Relaxed structures from a DFT study of these cases:
- a 2-atom Fe cluster on monolayer 1T-HfS2
- a single Fe adatom on monolayer 1T-HfS2
- a 3-atom Fe cluster on monolayer 1T-HfS2
- a 4-atom Fe cluster on monolayer 1T-HfS2
- a 5-atom Fe cluster on monolayer 1T-HfS2
- a 6-atom Fe cluster on monolayer 1T-HfS2

They can include metastable forms and reference structures, such as a clean host or a free molecule. Learned potentials proposed many of the starting structures, and made any amorphous part.

A slab (Fe3Hf16S32, net moment 6 μB), relaxed in rev-vdW-DF2:
51
Lattice="14.5171 0 0 7.2586 12.5722 0 0 0 21.3752" pbc="T T F"
S 3.616 2.073 1.907
S 7.272 2.073 1.908
S 19.961 11.505 1.948
S 10.875 2.102 1.969
S 14.53 2.102 1.969
S 5.444 5.218 2.006
S 9.069 5.232 1.988
S 12.702 5.243 1.987
S 16.335 5.232 1.988
S 7.263 8.39 1.976
S 10.892 8.38 1.996
S 14.513 8.38 1.995
S 18.142 8.39 1.976
S 9.094 11.525 1.975
S 12.703 11.531 2
S 16.311 11.525 1.974
Hf 3.636 0.026 3.424
Hf 7.252 0.026 3.424
Hf 10.897 0.001 3.369
Hf 14.509 0.001 3.369
Hf 1.85 3.125 3.427
Hf 5.444 3.078 3.374
Hf 9.038 3.125 3.427
Hf 12.703 3.135 3.422
Hf 7.27 6.322 3.383
Hf 10.888 6.274 3.448
Hf 14.517 6.274 3.447
Hf 18.135 6.322 3.383
Hf 9.089 9.444 3.442
Hf 12.703 9.434 3.437
Hf 16.316 9.444 3.442
Hf 19.961 9.432 3.458
S 12.702 1.031 4.85
S 1.724 1.003 4.921
S 9.164 1.003 4.921
S 10.888 4.174 4.878
S 14.517 4.174 4.878
S 5.444 7.33 4.868
S 9.068 7.341 4.881
S 12.703 7.334 4.891
S 16.336 7.341 4.881
S 7.256 10.487 4.872
S 10.886 10.489 4.894
S 14.52 10.489 4.894
S 18.149 10.486 4.872
S 3.554 4.288 4.998
S 7.334 4.288 4.999
S 5.444 0.963 5.054
Fe 3.582 2.072 5.419
Fe 7.306 2.072 5.419
Fe 5.444 3.369 5.909

A slab (Fe3Hf16S32, net moment 8 μB), relaxed in PBEsol:
51
Lattice="14.3895 0 0 7.1948 12.4617 0 0 0 21.1873" pbc="T T F"
S 10.781 2.08 1.937
S 7.16 8.304 1.936
S 10.814 8.295 1.913
S 12.588 11.428 1.95
S 16.179 11.431 1.937
S 8.979 11.457 1.936
S 3.593 2.088 1.979
S 7.18 2.084 1.963
S 14.403 2.076 1.965
S 5.383 5.191 1.979
S 8.988 5.193 1.951
S 12.603 5.172 1.958
S 16.197 5.188 1.981
S 14.413 8.308 1.957
S 17.994 8.297 1.966
S 19.795 11.417 1.959
Hf 9.02 9.331 3.28
Hf 7.199 0 3.389
Hf 10.791 0 3.393
Hf 14.368 0.012 3.426
Hf 5.393 3.118 3.432
Hf 8.996 3.111 3.388
Hf 12.586 3.082 3.395
Hf 16.179 3.115 3.429
Hf 7.194 6.239 3.395
Hf 10.801 6.21 3.39
Hf 14.395 6.228 3.413
Hf 17.982 6.239 3.431
Hf 12.614 9.35 3.39
Hf 16.214 9.367 3.395
Hf 19.765 9.358 3.427
Hf 10.786 12.458 3.395
S 10.784 4.159 4.845
S 9.004 7.292 4.811
S 12.584 7.274 4.84
S 10.779 10.364 4.812
S 14.381 10.389 4.846
S 1.793 1.022 4.875
S 5.395 1.024 4.851
S 8.997 1.036 4.854
S 12.573 1.084 4.891
S 3.594 4.156 4.875
S 7.208 4.162 4.85
S 14.379 4.156 4.861
S 5.408 7.283 4.877
S 16.181 7.277 4.862
S 7.277 10.337 4.862
S 17.939 10.377 4.891
Fe 19.744 11.447 5.483
Fe 6.777 10.62 7.055
Fe 19.373 11.671 7.66

A slab (Fe3Hf16S32, net moment 8 μB), relaxed in rev-vdW-DF2:
51
Lattice="14.5171 0 0 7.2586 12.5722 0 0 0 21.3752" pbc="T T F"
S 10.912 8.367 1.937
S 3.627 2.107 2.009
S 7.242 2.103 1.995
S 10.874 2.098 1.963
S 14.532 2.093 1.988
S 5.432 5.234 2.01
S 9.067 5.238 1.979
S 12.713 5.222 1.98
S 16.341 5.234 2.007
S 7.223 8.375 1.961
S 14.537 8.38 1.98
S 18.155 8.37 1.989
S 12.7 11.53 1.979
S 16.322 11.536 1.963
S 19.969 11.519 1.99
S 9.06 11.559 1.961
Hf 9.104 9.412 3.3
Hf 7.263 0 3.423
Hf 10.886 0.001 3.428
Hf 9.076 3.139 3.422
Hf 12.698 3.113 3.414
Hf 7.258 6.294 3.427
Hf 10.896 6.264 3.422
Hf 14.523 6.283 3.442
Hf 12.726 9.433 3.422
Hf 16.356 9.449 3.415
Hf 10.881 12.568 3.427
Hf 14.495 0.012 3.459
Hf 5.441 3.145 3.47
Hf 16.322 3.143 3.46
Hf 18.141 6.294 3.462
Hf 19.939 9.441 3.459
S 9.085 7.358 4.845
S 10.873 10.455 4.846
S 1.808 1.032 4.911
S 5.442 1.031 4.89
S 9.078 1.046 4.892
S 12.687 1.099 4.92
S 3.623 4.194 4.912
S 7.273 4.201 4.889
S 10.882 4.195 4.878
S 14.505 4.193 4.892
S 5.455 7.348 4.913
S 12.696 7.338 4.874
S 16.324 7.343 4.893
S 7.343 10.428 4.888
S 14.51 10.479 4.88
S 18.094 10.465 4.921
Fe 19.918 11.55 5.548
Fe 6.846 10.709 7.127
Fe 19.564 11.762 7.763

A slab (Fe4Hf16S32, net moment 10 μB), relaxed in r2SCAN+rVV10:
52
Lattice="14.534 0 0 7.267 12.5868 0 0 0 21.4" pbc="T T F"
S 3.641 2.115 2.027
S 7.26 2.109 2.014
S 10.915 2.094 1.967
S 14.553 2.088 1.991
S 5.472 5.25 1.978
S 12.726 5.242 1.968
S 16.359 5.231 1.97
S 9.03 5.279 2.049
S 7.275 8.373 1.973
S 10.89 8.392 2.006
S 14.518 8.394 1.986
S 18.149 8.401 1.959
S 9.085 11.534 2.02
S 12.714 11.542 2.018
S 19.995 11.54 1.97
S 16.34 11.552 1.983
Hf 9.134 3.124 3.35
Hf 1.817 3.148 3.432
Hf 12.746 3.134 3.438
Hf 5.449 3.192 3.441
Hf 3.656 6.283 3.378
Hf 10.941 6.266 3.36
Hf 14.562 6.302 3.416
Hf 5.469 9.422 3.367
Hf 9.047 9.42 3.437
Hf 12.704 9.441 3.449
Hf 16.351 9.438 3.395
Hf 7.27 12.581 3.43
Hf 18.175 12.557 3.418
Hf 7.262 0.004 3.454
Hf 7.205 6.332 3.539
Hf 10.9 12.585 3.461
S 16.354 7.339 4.848
S 18.171 10.482 4.845
S 1.811 1.048 4.875
S 5.451 1.062 4.885
S 9.106 1.055 4.85
S 12.704 1.056 4.864
S 10.914 4.179 4.854
S 14.522 4.205 4.869
S 12.724 7.317 4.851
S 10.888 10.482 4.888
S 14.538 10.48 4.865
S 7.256 10.558 4.942
S 7.321 4.062 5
S 3.566 4.163 4.951
S 9.229 7.369 5
S 5.26 7.452 4.951
Fe 5.429 5.26 5.544
Fe 7.247 8.402 5.535
Fe 7.836 5.967 6.114
Fe 6.071 7.001 7.133

A slab (Fe4Hf16S32, net moment 8 μB), relaxed in r2SCAN+rVV10:
52
Lattice="14.534 0 0 7.267 12.5868 0 0 0 21.4" pbc="T T F"
S 5.45 5.245 1.877
S 3.614 2.059 1.965
S 7.286 2.059 1.965
S 10.914 2.09 2.018
S 14.52 2.09 2.018
S 9.126 5.247 1.965
S 16.308 5.247 1.965
S 12.717 5.257 2.037
S 7.29 8.427 1.965
S 10.906 8.394 1.984
S 14.528 8.395 1.984
S 18.144 8.428 1.965
S 9.095 11.532 2.037
S 12.717 11.531 1.984
S 16.34 11.532 2.036
S 19.985 11.554 2.018
Hf 5.45 3.155 3.312
Hf 3.641 6.289 3.312
Hf 7.26 6.289 3.312
Hf 1.823 3.151 3.418
Hf 9.077 3.151 3.417
Hf 10.903 6.311 3.444
Hf 14.531 6.311 3.444
Hf 5.45 9.433 3.417
Hf 9.1 9.434 3.444
Hf 12.717 9.44 3.44
Hf 16.334 9.434 3.444
Hf 10.914 12.575 3.444
Hf 14.52 12.575 3.444
Hf 12.717 3.153 3.464
Hf 7.272 12.584 3.464
Hf 18.162 12.584 3.463
S 3.663 4.213 4.791
S 7.237 4.213 4.791
S 5.45 7.308 4.791
S 12.717 1.049 4.9
S 1.831 1.066 4.883
S 9.07 1.066 4.883
S 5.45 1.203 4.895
S 10.878 4.199 4.883
S 14.556 4.199 4.883
S 8.95 7.265 4.896
S 16.485 7.265 4.895
S 7.258 10.468 4.883
S 18.176 10.469 4.883
S 12.717 7.264 5.085
S 10.833 10.528 5.085
S 14.601 10.528 5.085
Fe 10.773 8.318 5.465
Fe 14.661 8.318 5.465
Fe 12.717 11.685 5.465
Fe 12.717 9.44 6.087

A slab (Fe4Hf16S32, net moment 10 μB), relaxed in r2SCAN+rVV10:
52
Lattice="14.534 0 0 7.267 12.5868 0 0 0 21.4" pbc="T T F"
S 3.635 2.081 2.021
S 7.255 2.102 1.97
S 10.911 2.111 1.981
S 14.542 2.102 2.01
S 5.438 5.237 1.997
S 9.067 5.245 1.967
S 12.73 5.255 2.007
S 16.337 5.254 2.021
S 7.259 8.376 1.967
S 14.517 8.395 1.981
S 18.165 8.379 1.97
S 9.1 11.543 2.007
S 12.712 11.521 1.981
S 16.366 11.546 1.957
S 20.001 11.54 1.981
S 10.957 8.424 2.053
Hf 0.008 0.004 3.446
Hf 5.445 3.139 3.425
Hf 9.078 3.117 3.414
Hf 12.725 3.152 3.446
Hf 7.24 6.278 3.447
Hf 10.856 6.267 3.351
Hf 14.533 6.336 3.449
Hf 18.158 6.293 3.425
Hf 9.039 9.415 3.351
Hf 16.328 9.432 3.377
Hf 19.956 9.45 3.414
Hf 10.937 12.565 3.449
Hf 14.516 12.572 3.377
Hf 18.164 12.585 3.39
Hf 1.817 3.147 3.46
Hf 12.782 9.477 3.543
S 9.084 1.047 4.847
S 10.88 4.201 4.848
S 9.075 7.337 4.848
S 7.261 10.469 4.848
S 18.166 10.49 4.847
S 1.823 1.043 4.888
S 12.708 1.043 4.863
S 5.461 1.119 4.948
S 3.638 4.198 4.874
S 7.276 4.191 4.863
S 14.532 4.204 4.888
S 16.416 7.316 4.948
S 5.451 7.352 4.862
S 12.661 7.206 5.005
S 10.754 10.509 5.005
S 14.727 10.6 4.959
Fe 14.548 8.404 5.54
Fe 12.736 11.544 5.54
Fe 12.155 9.116 6.121
Fe 13.924 10.136 7.145

A slab (Fe4Hf16S32, net moment 12 μB), relaxed in r2SCAN+rVV10:
52
Lattice="14.534 0 0 7.267 12.5868 0 0 0 21.4" pbc="T T F"
S 3.582 2.127 1.936
S 7.278 2.112 1.966
S 10.915 2.096 1.999
S 14.541 2.111 2.019
S 9.076 5.243 2.026
S 12.715 5.245 2.027
S 16.342 5.231 2.02
S 5.45 5.262 1.984
S 7.252 8.399 1.999
S 10.897 8.397 2.026
S 14.542 8.378 2
S 18.169 8.406 1.987
S 9.068 11.528 1.983
S 12.71 11.52 1.966
S 16.391 11.514 1.963
S 19.972 11.528 1.986
Hf 3.635 0.043 3.33
Hf 5.414 3.124 3.333
Hf 14.585 12.558 3.323
Hf 9.116 3.126 3.421
Hf 7.256 6.318 3.429
Hf 18.164 6.339 3.387
Hf 9.056 9.434 3.427
Hf 12.752 9.422 3.421
Hf 21.76 12.568 3.385
Hf 12.72 3.147 3.459
Hf 16.347 3.149 3.468
Hf 10.896 6.294 3.468
Hf 14.535 6.29 3.461
Hf 16.356 9.435 3.458
Hf 19.98 9.443 3.474
Hf 18.174 12.585 3.457
S 5.555 0.99 4.893
S 9.064 1.039 4.858
S 12.714 1.039 4.884
S 7.294 4.209 4.919
S 10.896 4.186 4.897
S 14.546 4.19 4.915
S 5.443 7.339 4.886
S 9.069 7.351 4.888
S 12.724 7.352 4.897
S 16.359 7.351 4.886
S 7.267 10.498 4.884
S 10.903 10.459 4.918
S 14.534 10.512 4.858
S 18.161 10.494 4.901
S 1.728 0.978 4.955
S 3.652 4.31 4.957
Fe 3.359 2.257 5.813
Fe 5.511 3.177 5.948
Fe 10.907 12.52 5.944
Fe 4.727 1.467 7.471

A slab (Fe4Hf16S32, net moment 8 μB), relaxed in r2SCAN+rVV10:
52
Lattice="14.534 0 0 7.267 12.5868 0 0 0 21.4" pbc="T T F"
S 3.937 1.924 1.808
S 14.231 1.923 1.809
S 16.351 5.595 1.808
Hf 1.817 3.147 1.922
S 5.482 5.263 1.944
S 12.685 5.263 1.943
S 9.083 11.501 1.943
S 9.083 5.232 2.025
S 7.256 8.397 2.025
S 10.91 8.397 2.024
S 7.35 2.049 2.058
S 10.818 2.05 2.058
S 14.535 8.487 2.057
S 18.167 8.487 2.058
S 12.801 11.491 2.057
S 16.352 11.538 2.145
S 19.902 11.49 2.058
Hf 5.552 3.209 3.381
Hf 12.615 3.21 3.381
Hf 3.739 6.35 3.381
Hf 14.428 6.35 3.379
Hf 7.271 12.467 3.381
Hf 10.897 12.467 3.379
Hf 9.083 3.144 3.522
Hf 7.294 6.309 3.453
Hf 10.873 6.31 3.453
Hf 9.084 9.408 3.453
Hf 12.719 9.441 3.521
Hf 19.982 9.441 3.522
Hf 7.259 0.004 3.566
Hf 10.909 0.004 3.564
Hf 16.351 9.43 3.566
Fe 3.109 2.4 3.985
Fe 15.059 2.402 3.985
Fe 16.35 4.64 3.986
S 5.342 1.11 4.861
S 12.826 1.111 4.861
S 7.275 4.235 4.915
S 10.892 4.236 4.914
S 16.35 7.218 4.861
S 5.489 7.329 4.915
S 9.084 7.342 4.909
S 12.678 7.33 4.913
S 7.298 10.462 4.914
S 10.87 10.462 4.913
S 9.085 1.067 4.998
S 14.517 10.479 4.998
S 18.184 10.48 4.998
S 1.817 0.831 5.123
S 3.821 4.304 5.123
S 14.345 4.306 5.123
Fe 1.816 3.146 5.853

A slab (Fe4Hf16S32, net moment 8 μB), relaxed in PBEsol:
52
Lattice="14.3895 0 0 7.1948 12.4617 0 0 0 21.1873" pbc="T T F"
S 3.58 2.041 1.929
S 7.212 2.041 1.929
S 5.396 5.193 1.853
S 9.034 5.195 1.929
S 16.148 5.195 1.929
S 7.218 8.341 1.929
S 10.799 8.312 1.921
S 14.383 8.312 1.921
S 17.964 8.341 1.929
S 12.591 11.415 1.921
S 10.805 2.07 1.978
S 14.377 2.07 1.978
S 12.591 5.202 1.99
S 9.002 11.418 1.99
S 16.18 11.418 1.99
S 19.786 11.438 1.978
Hf 5.396 3.123 3.298
Hf 3.604 6.227 3.298
Hf 7.188 6.227 3.298
Hf 1.805 3.119 3.39
Hf 8.987 3.119 3.39
Hf 12.591 3.122 3.431
Hf 10.796 6.253 3.403
Hf 14.386 6.253 3.403
Hf 5.396 9.339 3.39
Hf 9.015 9.339 3.403
Hf 12.591 9.346 3.381
Hf 16.167 9.339 3.404
Hf 10.809 12.447 3.403
Hf 14.372 12.447 3.404
Hf 7.201 12.458 3.431
Hf 17.981 12.458 3.431
S 3.623 4.168 4.781
S 7.17 4.168 4.781
S 5.396 7.24 4.781
S 12.591 1.038 4.876
S 1.818 1.05 4.857
S 8.975 1.05 4.857
S 5.396 1.181 4.872
S 10.773 4.164 4.857
S 14.409 4.164 4.857
S 8.87 7.198 4.872
S 16.311 7.198 4.872
S 7.194 10.363 4.857
S 17.988 10.363 4.857
S 12.591 7.204 5.037
S 10.735 10.418 5.037
S 14.446 10.418 5.037
Fe 10.681 8.244 5.399
Fe 14.5 8.244 5.399
Fe 12.591 11.551 5.399
Fe 12.591 9.346 6.039

A slab (Fe4Hf16S32, net moment 8 μB), relaxed in rev-vdW-DF2:
52
Lattice="14.5171 0 0 7.2586 12.5722 0 0 0 21.3752" pbc="T T F"
S 5.444 5.239 1.886
S 3.614 2.062 1.955
S 7.274 2.062 1.955
S 10.899 2.089 2.003
S 14.506 2.089 2.003
S 9.11 5.242 1.955
S 12.703 5.248 2.011
S 16.295 5.242 1.955
S 7.28 8.412 1.955
S 10.902 8.39 1.953
S 14.503 8.39 1.954
S 18.125 8.412 1.955
S 9.081 11.52 2.012
S 12.703 11.508 1.954
S 16.323 11.52 2.011
S 19.961 11.537 2.003
Hf 5.444 3.15 3.332
Hf 3.636 6.283 3.332
Hf 7.252 6.283 3.332
Hf 1.82 3.146 3.423
Hf 9.068 3.146 3.423
Hf 10.89 6.309 3.428
Hf 14.515 6.309 3.428
Hf 5.444 9.423 3.423
Hf 9.094 9.419 3.428
Hf 12.702 9.429 3.442
Hf 16.311 9.419 3.428
Hf 10.907 12.559 3.428
Hf 14.498 12.559 3.428
Hf 12.703 3.151 3.458
Hf 7.265 12.569 3.458
Hf 18.14 12.568 3.458
S 3.653 4.204 4.818
S 7.235 4.204 4.818
S 5.444 7.307 4.818
S 12.702 1.048 4.907
S 1.833 1.058 4.889
S 9.055 1.058 4.889
S 5.444 1.185 4.91
S 10.87 4.202 4.889
S 14.535 4.202 4.889
S 8.955 7.266 4.909
S 16.45 7.266 4.909
S 7.259 10.456 4.889
S 18.146 10.456 4.889
S 12.702 7.252 5.065
S 10.818 10.518 5.065
S 14.588 10.518 5.065
Fe 10.79 8.325 5.447
Fe 14.615 8.325 5.447
Fe 12.703 11.638 5.447
Fe 12.703 9.429 6.153

A slab (Fe4Hf16S32, net moment 10.5 μB), relaxed in PBEsol:
52
Lattice="14.3895 0 0 7.1948 12.4617 0 0 0 21.1873" pbc="T T F"
S 3.526 2.118 1.884
S 7.207 2.089 1.928
S 5.394 5.198 1.938
S 8.987 11.422 1.938
S 12.586 11.406 1.929
S 16.22 11.405 1.926
S 10.807 2.075 1.957
S 14.405 2.09 1.983
S 8.988 5.187 1.972
S 12.594 5.19 1.971
S 16.184 5.172 1.983
S 7.172 8.321 1.951
S 10.794 8.314 1.972
S 14.399 8.295 1.957
S 17.987 8.321 1.95
S 19.774 11.417 1.95
Hf 3.607 0.062 3.3
Hf 5.347 3.076 3.3
Hf 14.414 12.448 3.307
Hf 10.791 0.001 3.417
Hf 9.023 3.097 3.383
Hf 12.603 3.118 3.423
Hf 7.184 6.247 3.376
Hf 10.793 6.23 3.427
Hf 14.393 6.219 3.423
Hf 17.976 6.262 3.363
Hf 8.975 9.348 3.377
Hf 12.621 9.33 3.383
Hf 16.187 9.347 3.417
Hf 19.782 9.348 3.433
Hf 21.552 12.455 3.363
Hf 1.802 3.113 3.453
S 8.977 1.036 4.831
S 5.396 7.266 4.848
S 8.982 7.276 4.84
S 7.198 10.387 4.848
S 14.384 10.4 4.831
S 5.528 0.962 4.938
S 12.585 1.029 4.859
S 10.789 4.147 4.861
S 7.236 4.184 4.883
S 14.387 4.156 4.891
S 12.595 7.276 4.861
S 16.193 7.28 4.859
S 10.787 10.334 4.884
S 17.979 10.389 4.866
S 1.7 0.956 4.953
S 3.619 4.281 4.953
Fe 3.365 2.211 5.655
Fe 5.463 3.191 5.826
Fe 10.761 12.366 5.827
Fe 4.817 1.373 7.184

A slab (Fe4Hf16S32, net moment 11 μB), relaxed in rev-vdW-DF2:
52
Lattice="14.5171 0 0 7.2586 12.5722 0 0 0 21.3752" pbc="T T F"
S 3.565 2.132 1.926
S 7.274 2.109 1.948
S 12.698 11.504 1.948
S 16.376 11.499 1.944
S 10.904 2.095 1.984
S 14.529 2.112 2.006
S 5.446 5.248 1.965
S 9.069 5.237 2.007
S 12.7 5.24 2.003
S 16.323 5.22 2.005
S 7.242 8.391 1.984
S 10.886 8.386 2.007
S 14.526 8.367 1.983
S 18.149 8.396 1.971
S 9.065 11.518 1.965
S 19.95 11.515 1.972
Hf 3.639 0.05 3.327
Hf 5.406 3.11 3.326
Hf 14.56 12.548 3.314
Hf 9.106 3.125 3.417
Hf 7.249 6.306 3.42
Hf 18.136 6.324 3.379
Hf 9.052 9.428 3.42
Hf 12.734 9.41 3.417
Hf 21.738 12.562 3.38
Hf 10.893 0.002 3.452
Hf 12.71 3.149 3.455
Hf 16.324 3.147 3.485
Hf 10.886 6.287 3.469
Hf 14.516 6.277 3.454
Hf 5.443 9.43 3.47
Hf 16.332 9.424 3.451
S 5.576 0.971 4.926
S 9.056 1.039 4.863
S 12.698 1.039 4.892
S 7.288 4.208 4.921
S 10.881 4.18 4.905
S 14.513 4.193 4.932
S 5.437 7.33 4.888
S 9.058 7.343 4.893
S 12.708 7.345 4.905
S 16.337 7.342 4.892
S 10.887 10.443 4.921
S 7.258 10.484 4.888
S 14.516 10.496 4.863
S 18.138 10.481 4.902
S 1.711 0.972 4.973
S 3.643 4.318 4.972
Fe 3.345 2.259 5.779
Fe 5.498 3.171 5.895
Fe 10.891 12.512 5.896
Fe 4.757 1.444 7.365

A slab (Fe5Hf16S32, net moment 12 μB), relaxed in r2SCAN+rVV10:
53
Lattice="14.534 0 0 7.267 12.5868 0 0 0 21.4" pbc="T T F"
S 7.252 2.03 1.893
S 10.944 2.021 1.928
S 3.529 2.069 1.936
S 5.381 5.29 1.922
S 9.148 5.282 1.906
S 12.773 5.283 1.906
S 14.544 2.078 1.995
S 16.354 5.27 2.044
S 10.94 8.39 2
S 7.241 8.451 1.995
S 12.724 11.526 2.009
S 9.065 11.55 1.997
S 14.584 8.42 2.058
S 18.196 8.405 2.132
S 16.379 11.54 2.101
S 19.977 11.52 2.085
Hf 5.356 3.111 3.23
Hf 9.092 3.131 3.181
Hf 7.274 6.271 3.233
Hf 12.718 3.199 3.365
Hf 10.977 6.257 3.433
Hf 12.724 9.424 3.448
Hf 9.112 9.468 3.382
Hf 10.88 12.573 3.442
Hf 14.496 12.571 3.448
Hf 10.929 0.013 3.517
Hf 14.523 0.026 3.486
Hf 16.289 3.165 3.456
Hf 14.502 6.296 3.483
Hf 18.13 6.272 3.496
Hf 16.352 9.441 3.547
Hf 5.478 9.454 3.56
S 7.133 4.111 4.701
S 5.427 1.096 4.821
S 3.666 4.146 4.844
S 1.823 1.055 4.896
S 12.73 1.092 4.909
S 9.051 1.155 4.913
S 10.889 4.008 4.856
S 9.101 7.41 4.877
S 7.319 10.49 4.919
S 10.89 10.51 4.879
S 14.514 10.525 4.932
S 14.543 4.178 4.955
S 5.556 7.256 4.957
S 16.349 7.319 4.96
S 12.713 7.425 4.973
S 18.184 10.51 4.977
Fe 12.601 5.273 5.377
Fe 8.96 3.413 5.918
Fe 7.494 6.043 5.92
Fe 9.829 5.615 6.07
Fe 8.476 4.859 7.797

A slab (Fe5Hf16S32, net moment 12 μB), relaxed in r2SCAN+rVV10:
53
Lattice="14.534 0 0 7.267 12.5868 0 0 0 21.4" pbc="T T F"
S 9.119 5.265 1.931
S 3.662 2.114 2.014
S 7.267 2.078 1.961
S 10.89 2.097 1.972
S 14.521 2.092 1.968
S 5.434 5.255 1.961
S 12.728 5.262 1.998
S 16.361 5.257 2.012
S 7.261 8.383 1.973
S 10.92 8.392 1.998
S 14.541 8.395 2.028
S 18.168 8.384 2.023
S 9.073 11.531 1.968
S 12.733 11.541 2.012
S 16.344 11.542 2.023
S 19.978 11.533 1.987
Hf 7.27 0.03 3.437
Hf 10.906 0.009 3.411
Hf 16.309 3.129 3.358
Hf 5.512 3.183 3.429
Hf 9.043 3.176 3.395
Hf 12.688 3.167 3.39
Hf 7.272 6.243 3.396
Hf 3.661 6.281 3.437
Hf 10.874 6.278 3.45
Hf 5.461 9.438 3.412
Hf 9.087 9.405 3.391
Hf 10.864 12.56 3.358
Hf 21.782 12.576 3.449
Hf 14.526 6.295 3.46
Hf 12.715 9.433 3.46
Hf 16.351 9.44 3.477
S 1.817 1.049 4.844
S 9.147 1.035 4.939
S 12.725 1.052 4.855
S 10.961 4.142 4.925
S 7.337 4.235 4.93
S 14.532 4.171 4.851
S 12.707 7.337 4.899
S 16.363 7.336 4.894
S 5.47 7.403 4.94
S 9.068 7.421 4.926
S 7.274 10.494 4.855
S 10.879 10.5 4.851
S 14.534 10.503 4.894
S 18.188 10.501 4.868
S 5.404 0.922 4.985
S 3.498 4.22 4.985
Fe 9.13 5.27 5.417
Fe 7.296 2.117 5.58
Fe 5.482 5.257 5.58
Fe 5.013 2.895 6.032
Fe 6.791 3.918 7.224

A slab (Fe5Hf16S32, net moment 12 μB), relaxed in r2SCAN+rVV10:
53
Lattice="14.534 0 0 7.267 12.5868 0 0 0 21.4" pbc="T T F"
S 7.268 8.346 1.896
S 10.951 8.386 1.939
S 19.969 11.592 1.947
S 3.626 2.094 2.041
S 7.259 2.091 2.03
S 10.899 2.075 2.011
S 14.55 2.058 2.049
S 5.434 5.233 2.011
S 9.096 5.217 1.966
S 16.33 5.243 2.003
S 12.743 5.268 1.966
S 14.536 8.405 2.013
S 18.12 8.378 1.971
S 16.358 11.543 2.046
S 9.095 11.595 1.951
S 12.704 11.558 2.038
Hf 12.714 3.201 3.342
Hf 9.093 9.484 3.296
Hf 19.994 9.466 3.259
Hf 16.34 3.174 3.417
Hf 7.306 6.282 3.368
Hf 10.883 6.32 3.4
Hf 18.155 6.294 3.419
Hf 12.707 9.452 3.424
Hf 16.333 9.451 3.443
Hf 7.269 0.005 3.475
Hf 5.45 3.141 3.48
Hf 9.097 3.129 3.457
Hf 14.528 6.318 3.476
Hf 7.248 12.51 3.506
Hf 10.866 12.584 3.473
Hf 18.205 12.564 3.473
S 10.913 4.225 4.841
S 9.083 7.352 4.81
S 7.322 10.221 4.83
S 5.444 1.046 4.914
S 9.091 1.052 4.907
S 3.621 4.211 4.882
S 7.282 4.216 4.868
S 14.516 4.208 4.872
S 5.458 7.29 4.882
S 12.694 7.347 4.872
S 16.358 7.338 4.887
S 10.92 10.444 4.926
S 14.526 10.481 4.894
S 1.901 1.134 5.039
S 12.642 1.222 4.984
S 18.125 10.428 4.98
Fe 8.993 11.448 5.536
Fe 19.883 11.685 5.668
Fe 5.513 9.369 5.875
Fe 14.524 0.493 6.07
Fe 7.008 10.989 7.17

A slab (Fe5Hf16S32, net moment 12 μB), relaxed in r2SCAN+rVV10:
53
Lattice="14.534 0 0 7.267 12.5868 0 0 0 21.4" pbc="T T F"
S 14.652 1.971 1.806
S 16.442 5.242 1.837
S 3.729 2.035 1.898
S 14.515 8.497 1.931
S 7.303 2.086 2.022
S 5.487 5.242 1.958
S 7.251 8.4 2.016
S 10.87 8.403 2.044
S 18.157 8.412 1.998
S 9.09 11.526 1.991
S 12.733 11.53 2.008
S 19.981 11.549 2.024
S 16.339 11.558 2
S 10.89 2.112 2.074
S 9.069 5.244 2.061
S 12.629 5.203 2.222
Hf 14.635 6.348 3.157
Hf 12.914 2.912 3.328
Hf 1.868 3.065 3.258
Hf 3.674 6.26 3.348
Hf 5.445 3.127 3.405
Hf 16.344 9.465 3.42
Hf 19.977 9.46 3.442
Hf 10.893 12.584 3.415
Hf 18.132 12.561 3.419
Hf 0.034 0.016 3.46
Hf 9.044 3.145 3.5
Hf 7.234 6.31 3.467
Hf 10.756 6.385 3.527
Hf 9.05 9.489 3.453
Hf 12.689 9.459 3.464
Hf 14.504 12.583 3.482
S 14.825 4.242 4.713
S 3.626 4.185 4.792
Fe 12.698 5.076 4.774
S 1.909 1.04 4.906
S 9.082 1.028 4.912
S 5.447 1.063 4.883
S 7.202 4.202 4.89
S 5.405 7.338 4.866
S 16.374 7.338 4.864
S 7.248 10.503 4.907
S 10.887 10.506 4.891
S 14.542 10.474 4.896
S 18.147 10.479 4.883
S 12.671 0.922 5.022
S 8.986 7.411 4.953
S 12.715 7.425 4.97
S 10.559 4.333 5.196
Fe 14.558 2.143 5.425
Fe 14.532 6.242 5.771
Fe 12.199 2.966 5.92
Fe 14.007 4.055 6.937

A slab (Fe5Hf16S32, net moment 12.4 μB), relaxed in r2SCAN+rVV10:
53
Lattice="14.534 0 0 7.267 12.5868 0 0 0 21.4" pbc="T T F"
S 3.622 2.11 1.957
S 7.266 2.088 1.971
S 10.906 2.089 1.982
S 14.539 2.112 1.96
S 5.436 5.249 1.962
S 9.084 5.237 1.974
S 12.724 5.258 1.98
S 16.348 5.258 1.985
S 7.294 8.398 1.997
S 10.869 8.402 2.008
S 14.527 8.394 2.002
S 18.184 8.397 2.001
S 12.712 11.525 1.994
S 16.356 11.531 1.997
S 19.994 11.528 2.008
S 9.079 11.474 2.073
Hf 3.631 0.053 3.357
Hf 14.531 0.061 3.365
Hf 9.081 3.144 3.399
Hf 5.465 3.158 3.404
Hf 12.704 3.159 3.417
Hf 16.352 3.182 3.438
Hf 3.64 6.299 3.423
Hf 7.25 6.294 3.377
Hf 10.908 6.294 3.389
Hf 14.542 6.298 3.426
Hf 5.485 9.416 3.427
Hf 12.708 9.42 3.425
Hf 16.36 9.439 3.44
Hf 14.532 12.579 3.427
Hf 18.168 12.579 3.433
Hf 9.077 9.378 3.566
S 5.444 1.064 4.842
S 1.817 1.065 4.852
S 9.082 1.052 4.858
S 12.718 1.069 4.855
S 3.641 4.187 4.86
S 7.261 4.188 4.851
S 10.9 4.19 4.859
S 14.529 4.192 4.865
S 5.376 7.292 4.939
S 12.774 7.305 4.946
S 16.349 7.347 4.868
S 14.532 10.487 4.875
S 18.176 10.486 4.883
S 9.076 7.093 5.013
S 11.023 10.618 4.999
S 7.149 10.648 5.055
Fe 7.223 8.39 5.492
Fe 10.904 8.394 5.509
Fe 9.15 10.178 6.135
Fe 9.076 8.114 7.097
Fe 7.269 9.726 7.435
